{"compound": "SrAg5(11-21)/MnS(100) Schottky contact", "method": "r2SCAN+rVV10 with HSE06 band edges", "remark": "this method failed a lab check: a barrier's change between two metals on one substrate", "electron barrier [eV]": 1.06, "hole barrier [eV]": 1.76}